r2SCAN, without spin-orbit coupling, over all directions run on CuCd2InS4 (space group I-42m) finished: electron effective mass = 0.13 electron masses
r2SCAN, without spin-orbit coupling, over all directions run on CaCu₂S₂ (space group P3̄m1) finished: electron effective mass = 0.24 electron masses
r2SCAN+rVV10 run on Hf₃Li₄S₈ (space group R3̄m) finished: electron effective mass = 0.54 electron masses
r²SCAN run on Hg(SCN)₂ (mercury dithiocyanate) (space group C2/m) finished: electron effective mass = 0.94 electron masses
HSE06 with spin-orbit coupling where it matters, over all directions run on InTa3O9 (space group C2/c) finished: electron effective mass = 2.30 electron masses
HSE06 with spin-orbit coupling where it matters, over all directions run on AlO₆PrTe (space group P3̄1c) (remark: without spin-orbit coupling) finished: electron effective mass = 0.56 electron masses
HSE06 with spin-orbit coupling where it matters, over all directions run on thortveitite-type Mg2As2O7 (space group C2/m) finished: electron effective mass = 0.42 electron masses
HSE06 with spin-orbit coupling where it matters, over all directions run on BaN₂Si (space group Cmce) finished: electron effective mass = 0.95 electron masses
HSE06 without spin-orbit coupling, over all directions run on Cu₃PS₂Se₂ (space group Pmn2₁), carriers: electrons finished: electron effective mass = 0.58 electron masses
HSE06 with spin-orbit coupling where it matters, over all directions run on In₂Te₈Zn₅ (space group I4̄m2), carriers: electrons finished: electron effective mass = 0.18 electron masses
r2SCAN+rVV10 run on Br₆Cs₄Tl (space group P4/mnc) finished: electron effective mass = 0.62 electron masses
HSE06 with spin-orbit coupling where it matters, over all directions run on CdHg₂S₄Zn (space group I4̄), carriers: both finished: electron effective mass = 0.14 electron masses
r2SCAN+rVV10, without spin-orbit coupling, over all directions run on NbCoSn (space group F-43m) finished: electron effective mass = 1.44 electron masses
r2SCAN, without spin-orbit coupling, over all directions run on In2SnO5 (space group Pnnm) finished: electron effective mass = 0.26 electron masses
HSE06 with spin-orbit coupling where it matters, over all directions run on dolomite-type B₂BaO₆Sn finished: electron effective mass = 0.68 electron masses
HSE06 with spin-orbit coupling where it matters, over all directions run on wurtsalt N₂ZnZr, carriers: electrons finished: electron effective mass = 1.13 electron masses
r2SCAN, without spin-orbit coupling, over all directions run on ordered Mg₀.₂₅Cd₀.₇₅S (space group P4̄3m) finished: electron effective mass = 0.21 electron masses
r2SCAN+rVV10 run on Ca₂O₈V₃ (space group C2/m) finished: electron effective mass = 2.19 electron masses
r2SCAN+U, without spin-orbit coupling, over all directions run on MoO₆Sc₂ (space group P321) finished: electron effective mass = 2.09 electron masses
HSE06 with spin-orbit coupling where it matters, over all directions run on Bi₃ClO₄ (space group C2/c) finished: electron effective mass = 0.48 electron masses
HSE06 with spin-orbit coupling where it matters, over all directions run on Al₃O₇P (space group R3m) finished: electron effective mass = 0.44 electron masses
HSE06 with spin-orbit coupling where it matters, over all directions run on CdTi2O5 (space group Cmcm) finished: electron effective mass = 2.24 electron masses
HSE06 with spin-orbit coupling where it matters, over all directions run on In2TiO5 (space group Pnma) finished: electron effective mass = 0.33 electron masses
r²SCAN run on GeMg₂N₄Sn (space group Pmn2₁) finished: electron effective mass = 0.21 electron masses
HSE06 with spin-orbit coupling where it matters, over all directions run on Nd₂O₆PtZn (space group P2₁/c) (remark: without spin-orbit coupling) finished: electron effective mass = 1.20 electron masses
r2SCAN+rVV10, without spin-orbit coupling, over all directions run on AgAlHg₂S₄ (space group I4̄2m) finished: electron effective mass = 0.15 electron masses
r2SCAN+rVV10, without spin-orbit coupling, over all directions run on CaGeSe₂ (space group P2₁/c) finished: electron effective mass = 0.24 electron masses
r²SCAN run on AgPtPS2 (space group P21/c) finished: electron effective mass = 0.50 electron masses
r2SCAN, without spin-orbit coupling, over all directions run on Ge₃₈I₈NbSb₇ (space group R3) finished: electron effective mass = 1.86 electron masses
r2SCAN, without spin-orbit coupling, over all directions run on In₂O₆Sr₃ (space group I4/mmm) finished: electron effective mass = 0.35 electron masses
r2SCAN, without spin-orbit coupling, over all directions run on BS₂Tl (space group R3̄m) finished: electron effective mass = 1.18 electron masses
r2SCAN, without spin-orbit coupling, over all directions run on CHf₂N₄ (space group P3̄m1) finished: electron effective mass = 0.90 electron masses